| Crystal | Symmetry | Case | Functional | Remark | Result |
|---|---|---|---|---|---|
| Au2RuBr6 | #148 | - | rev-vdW-DF2 | without LO-TO splitting | highest Γ-point phonon frequency 230 cm⁻¹ |
| B2 PdCu | - | - | PET-OMAD-S (machine-learned potential) | - | incompressibility 168 GPa |
| Fe3As2O8 | #2 | - | r2SCAN | - | average volume per atom 12.5 Å3/atom |
| AuLi2 | Immm | - | PBEsol+D3+SOC | - | near-Fermi-level density of states (DOS, window half-width ≈ 0.2 eV) 0.252 states/eV per atom; ⟨vF⟩ 7.967 10⁵ m/s |
| Ti2CoPt2CuAl2 | #115 | shear strain of +4.5% between the [001] and [100] directions | r2SCAN | not the ground state | net magnetic moment μ 0.26 μ_B/atom |
| PbGe3SSe3 | #8 | - | PBEsol | - | E_f -0.30 eV/atom |
| RuIr4Si5 | #65 | - | vdW-DF2 | doubtful: it includes the strain energy of another functional's geometry | E_f 0.02 eV/atom |
| Pt2Al3 | #194 | at 3 gigapascals | LDA | - | near-Fermi-level density of states (DOS, window half-width ≈ 0.2 eV) 0.401 states/eV per atom |
| Cs2PbHgCl6 | P4/mmm | P4/mmm order with 33% unlike pairs | PET-OMat-S (machine-learned potential) | - | average volume per atom 34.7 Å3/atom |
| Ti3Si | Fm-3m | - | HSE06 | - | average volume per atom 15.4 Å3/atom |
| CuFe3Ni3 | #160 | - | SevenNet-0 (machine-learned potential) | - | E_f 0.04 eV/atom |
| V4CrRu3 | #123 | - | WC | doubtful: it includes the strain energy of another functional's geometry | E_f -0.24 eV/atom |
| SbSe | #44 | (010) in-plane biaxial strain of -3% | LAK | - | near-Fermi-level density of states (DOS, window half-width ≈ 0.2 eV) 0.064 states/eV per atom |
| AuCu | Pm-3m | +2.4% biaxial strain in the (001) plane | CHGNet 0.3.0 (machine-learned potential) | - | elastic strain energy -0.182 meV per atom; avg. in-plane stress (+ = tension) 0.036 GPa |
| CuPdAu7 | #149 | - | r2SCAN | - | unit cell dimension a 4.988 Å; unit-cell parameter c 6.970 Å; calculated density 17.12 g cm⁻³; average nearest-neighbor distance 2.806 Å |
| C8H8N2Se2 | #15 | at 3 gigapascals | TASK | doubtful | directionally averaged hole effective mass (harmonic mean) 2.498 m_e |